| formula | system | theory | remark | χ (bulk CBM, two-surface average) [eV] |
|---|---|---|---|---|
| a free-standing (101) film of 8 cation layers cut from non-polar orthorhombic (Pbcn) HfO2 | indexed on a 4.9 × 5.7 × 5.2 Å cell, with 3 H2O taken up on each face per 41 Å² cell | r2SCAN+rVV10 | not checked against measurements; sensitive to the arrangement of H; the k-mesh can miss a band edge | 1.50 |